InAl3P2As2 (R3m, rhombohedral) (+2% biaxial strain in the (0001) plane, other dimensions held) was studied in r²SCAN, where its strain energy equals 10.45 meV/atom and its ⟨σ_∥⟩ (tension positive) equals 3.490 GPa.
Within PET-OMAD-S (machine-learned potential), ordered Ta0.5Nb0.5C (Pmmn, orthorhombic) is found to have a V/N of 11.0 Å³/atom.